DFT results

rev-vdW-DF2 run on a 5-atom Pt cluster on bare AlN(10-10), unreacted with the surface (remark: the same calculation in r2SCAN+rVV10 missed its lab check; a larger cell may hold a lower, longer shape) finished: energy of the heaped or upright form less the flat-lying form = 0.21 eV
LAK on r2SCAN geometries run on amorphous indium zinc oxide with an atomic In:Zn ratio of 1:3, Zn atom (bonded to 4 O; 2.87 Å from the defect) at interstitial H (charge -1; as H on metal; nearest metals Zn at 1.7 Å, Zn at 1.8 Å, In at 2.7 Å, Zn at 2.7 Å and Zn at 2.9 Å) (remark: such values missed their lab check; a learned potential made the glass; usually not the lowest form at this charge; the sign means little, as η is near 1) finished: ⁶⁷Zn quadrupole coupling C_Q (eQV_zz/h) = -15.8 MHz